First-principles data

According to transition-state theory on RPBE//r2SCAN+rVV10, the etch step (*Si)(*SiH)2SiH + HCl(g) → (*Si)(*SiH)2SiCl + H2(g) (HCl replacing H) on H-Si(110) surface with each top Si atom singly terminated (periodic slab with a lateral area of 1.25 nm²) (remark: r2SCAN+rVV10 missed its lab check on barriers) has a base-10 logarithm of the reaction rate in s⁻¹ per unoccupied site, starting from the gaseous reactant at 1 Torr and 25 °C of -22.4, a base-10 logarithm of the reaction rate in s⁻¹ per unoccupied site, starting from the gaseous reactant at 1 Torr and 250 °C of -11.3 and a base-10 logarithm of the reaction rate in s⁻¹ per unoccupied site, starting from the gaseous reactant at 1 Torr and 600 °C of -5.2.